Computed values

TiZr₂Hf₂N₅ (R3m, rhombohedral), neutral Hf antisite on the Ti site, 40-atom cell, chemical potentials of the pure elements / SevenNet-l3i5 (machine-learned potential) / defect formation energy -0.3 eV
Si₂CGe (R3m, rhombohedral), neutral F in an interstitial position, 28-atom cell, chemical potentials of the pure elements / DFT-LDA / defect formation energy -4.2 eV
InGa5N6 (Pm), neutral Ga vacancy (site 2 of 5), 24-atom cell, from the pure elements / GGA-PBE / defect formation energy 6.7 eV
SnSb2Te4, neutral Sn vacancy in a sheet, 28-atom cell, from the pure elements / GGA-PBEsol (remark: doubtful) / defect formation energy 1.4 eV
K₂SbNbO₆ (Pmm2, orthorhombic), neutral Sb vacancy defect, 40-atom cell, chemical potentials of the pure elements / DFT-LDA (remark: doubtful: it includes the strain energy of another functional's geometry) / defect formation energy 11.4 eV
titanium monosilicide (Cmmm, orthorhombic), neutral H in an interstitial position, in the silicon-rich limit, using a cell of 32 atoms / rSCAN (remark: doubtful: it includes the strain energy of another functional's geometry) / defect formation energy 0.7 eV
AlNbTiC (P-3m1, trigonal), neutral Ti vacancy defect, 32-atom cell, chemical potentials of the pure elements / PET-OMat-S (machine-learned potential) / defect formation energy 5.1 eV
ordered Ge₀.₅Si₂.₅N₄ (I-4, tetragonal), neutral Si vacancy defect (site 2 of 2), 28-atom cell, chemical potentials of the pure elements / r²SCAN+D3(BJ) (remark: doubtful: it includes the strain energy of another functional's geometry) / defect formation energy 10.4 eV
ordered In₀.₄Al₀.₆Sb (Cm, monoclinic), neutral In antisite on the Al site (site 1 of 3), 30-atom cell, chemical potentials of the pure elements / PET-OMat-S (machine-learned potential) / defect formation energy 0.0 eV
cubic strontium stannate, neutral Li in an interstitial position, 40-atom cell, chemical potentials of the pure elements / RPBE+D3 (remark: doubtful: it includes the strain energy of another functional's geometry) / defect formation energy 0.6 eV
Ge5SiC2 (P3m1), neutral C vacancy (site 2 of 2), 32-atom cell, from the pure elements / GGA-PBEsol (remark: doubtful) / defect formation energy -2.1 eV
ZnAg₃ (Pm-3m, cubic), neutral Ag vacancy defect, in the silver-rich limit, using a cell of 32 atoms / MACE-MPA-0 (machine-learned potential) / defect formation energy 0.7 eV
AlGa₂InO₆ (Cm, monoclinic), neutral O vacancy defect (next to 1 Ga), 30-atom cell, chemical potentials of the pure elements / MACE-MPA-0 (machine-learned potential) / defect formation energy 4.2 eV
W₃Ge₂Si₄ (I4/mmm, tetragonal), neutral Ge vacancy defect, 36-atom cell, chemical potentials of the pure elements / GGA-PBE / defect formation energy 1.6 eV
TiSnS3Se (P3m1), neutral Ti-on-Sn antisite, 24-atom cell, from the pure elements / rev-vdW-DF2 (remark: doubtful: it includes the strain energy of another functional's geometry) / defect formation energy -2.9 eV
NbAlCSi (R3m, rhombohedral), neutral Al antisite on the Si site, 28-atom cell, chemical potentials of the pure elements / vdW-DF-cx (remark: doubtful: it includes the strain energy of another functional's geometry) / defect formation energy 0.1 eV
ordered Hf₀.₂₅Zr₀.₇₅O₂ (I-42m, tetragonal), neutral O self-interstitial, 24-atom cell, chemical potentials of the pure elements / revPBE (remark: doubtful: it includes the strain energy of another functional's geometry) / defect formation energy 2.8 eV
α-quartz germania (P3₂21, trigonal), neutral Ge vacancy defect, in the germanium-rich limit, using a cell of 27 atoms / SevenNet-0+D3(BJ) (machine-learned potential) / defect formation energy 11.8 eV
ReMoS₄ (Pmma, orthorhombic), neutral Re antisite on the Mo site, 24-atom cell, chemical potentials of the pure elements / PET-MAD-S 1.6 (machine-learned potential) (remark: doubtful: it includes the strain energy of another functional's geometry) / defect formation energy 1.8 eV
PbSiGe₂ (Pmn2₁, orthorhombic), neutral Pb vacancy defect, 32-atom cell, chemical potentials of the pure elements / SevenNet-l3i5 (machine-learned potential) / defect formation energy 0.8 eV
Ga₄TeSeS₂ (P3m1, trigonal), neutral Te antisite on the S site (site 1 of 2), 32-atom cell, chemical potentials of the pure elements / PBE+D3 (remark: doubtful: it includes the strain energy of another functional's geometry) / defect formation energy 0.8 eV
2H-tungsten disulphide (P6₃/mmc, hexagonal), neutral W vacancy defect, in the sulfur-rich limit, using a cell of 24 atoms / PW91 (remark: doubtful: it includes the strain energy of another functional's geometry) / defect formation energy 3.6 eV
AlGaO3 (R32), neutral O vacancy (site 2 of 2), 40-atom cell, from the pure elements / MACE-MPA-0 (machine-learned potential) / defect formation energy 5.4 eV
Ti₂ZrN₃ (P-3m1, trigonal), neutral N vacancy defect (next to 3 Ti and 3 Zr), 24-atom cell, chemical potentials of the pure elements / r2SCAN meta-GGA / defect formation energy 3.4 eV
SnGeO4 (Cmmm), neutral F interstitial, 24-atom cell, from the pure elements / GGA-PBEsol / defect formation energy 1.4 eV
SnPb₂Se₃ (P2/m, monoclinic), neutral Se vacancy defect (site 2 of 4), 24-atom cell, chemical potentials of the pure elements / PET-OMAD-S (machine-learned potential) / defect formation energy 2.0 eV
ordered Sn₀.₂Ge₀.₇Si₀.₁ (Cm, monoclinic), neutral Li in an interstitial position, 30-atom cell, chemical potentials of the pure elements / GGA-PBEsol (remark: doubtful: it includes the strain energy of another functional's geometry) / defect formation energy -0.3 eV
Ta₅Ge₃ (Fmmm, orthorhombic), neutral Ta vacancy defect (4-fold site), in the tantalum-rich limit, using a cell of 32 atoms / r²SCAN+rVV10 (remark: doubtful: it includes the strain energy of another functional's geometry) / defect formation energy 1.8 eV
InSi₂TaO₈ (I-4m2, tetragonal), neutral O self-interstitial, 36-atom cell, chemical potentials of the pure elements / r2SCAN meta-GGA (remark: doubtful: it includes the strain energy of another functional's geometry) / defect formation energy 2.3 eV
2H-silicon carbide (P6₃mc, hexagonal), neutral C vacancy defect, (0001) biaxial strain ε = -0.75%, 48-atom cell, Si-rich limit / r2SCAN meta-GGA / defect formation energy 4.8 eV
Ga4P3As (Amm2), neutral Ga vacancy (next to 4 P), 32-atom cell, from the pure elements / GGA-PBE / defect formation energy 4.2 eV
AlGa₂As₃ (Cm, monoclinic), neutral Al antisite on the Ga site, 30-atom cell, chemical potentials of the pure elements / DFT-LDA (remark: doubtful: it includes the strain energy of another functional's geometry) / defect formation energy -0.3 eV